DFT results

| crystal | symmetry | case | theory | remark | result |
|---|---|---|---|---|---|
| bare monoclinic HfO2(001) | - | ordered monolayer of the phosphonic acid C6H2F5O3P (R-PO(OH)2 → RPO3H* + H*, R = pentafluorophenyl, H* on a surface anion), 2.53 molecules per nm², 2 per cell | r²SCAN+rVV10 on rev-vdW-DF2 geometries | this kind of calculation missed its lab check; such changes were mostly too negative; the surface may rebuild to a lower form; protons moved, so the layer isn't quite the equation's product; includes a rearrangement of the surface | ΔΦ (vacuum level shift, no band bending) -1.05 eV |
| 2H-MoS2 | P63/mmc | N on S's site next to a vacancy of S, 2H polytype, at the measured lattice, charge 0, Cs but nearly C3v symmetry, local vibrational mode: the 3rd highest of 3 | DFT-HSE06 | may lie within the host's longitudinal optical band | harmonic frequency ω 502 cm⁻¹ |
| Cu(cod) adsorbed on Al/Cu-terminated η2-CuAl(001) (axes b < c < a) | - | cod: 1,5-cyclooctadiene | rev-vdW-DF2 | - | shortest Cu–Al bond length between adsorbate and surface 2.47 Å; nearest-neighbour distance from adsorbate Cu to surface Cu 2.52 Å; shortest C–Al bond length between adsorbate and surface 2.25 Å; d_max(Cu-C) within the adsorbate 2.21 Å; longest C-C bond length in the adsorbate 1.54 Å |
| rhombohedral BaTiO3 | R3m | As on O's site | DFT-r2SCAN | - | Bader charge of the As atom in charge state +7 2.61 e |
| (101) surface of α-cristobalite SiO2 with 4.9 Q³ silanols/nm² | - | band of the Si-O stretch of OH bonded to Si (mixed with the bend of OH bonded to Si; motion of the slab's own bonds; 5 modes per cell) at the reacting site before the step O-H* + Si(nPr)Cl3 → O-SiCl3* + C3H8, in-plane cell area of 1.6 nm² | DFT-PBEsol | not checked against measurements; rough, from few k-points | in-plane IR intensity per cell (x + y) 610 km/mol |
| a-InGaO (In:Ga = 1:5) | - | O atom (bonded to 1 In and 2 Ga at 1.81 to 2.09 Å), pristine, quenched model 4 | LAK on r²SCAN geometries | such values missed their lab check; a learned potential made the glass | ¹⁷O QCC (C_Q) 6.01 MHz |
| Si(100)-(2×1):H,OH (one of each per dimer, OH at the same end of every dimer in a row) | - | band of the C-H stretch of CH2 bonded to C and N (the lower in wavenumber of 2 such; one mode per cell) at the reacting site after the step O-H* + Hf(NEtMe)4 → O-Hf(NEtMe)3* + HNEtMe, in-plane cell area of 1.2 nm² | DFT-PBEsol | not checked against measurements; the product may have lower forms | IR band intensity per simulation cell (electric field along the surface normal) 10 km/mol |
| bixbyite In2O3 | Ia-3, #206 | Ga_In–Ga_In, lowest-energy structure taken separately for each charge | DFT-r2SCAN | the supercell may bias an open shell's anisotropy; not checked against measurements | P_min (q = +1, EF at VBM), lowest principal value of the elastic dipole tensor Pij (P > 0 for expansion) -17.3 eV; intermediate principal component of the defect elastic dipole in charge state +1, Fermi energy at the valence-band maximum, positive for a defect that expands the host -15.6 eV; highest elastic dipole principal value for the defect with charge +1, Fermi level at the top of the valence band (expansion positive) -12.8 eV |